DFT results

ScGa2YN4 in #25 by r2SCAN50 => calculated band-gap energy 5.24 eV